Computed values

Pt₃Ti₂ in Cmcm by PET-OMat-S (machine-learned potential) => frequency of the lowest Γ-point optical mode (negative values denote imaginary frequencies) 49.87 1/cm
Ir₄La₂Si₄ON in P4/mmm by MACE-MPA-0 (machine-learned potential) => volume 16.2 Å3/atom
MnPtGe in P63/mmc by HSE06 => theoretical E_g 0.00 eV
NiOF₃ in C2/m by PBEsol+DMFT => largest long-lived d-shell local moment in the paramagnetic state 1.864 Bohr magnetons, largest unscreened (instantaneous) d-shell local moment 1.898 Bohr magnetons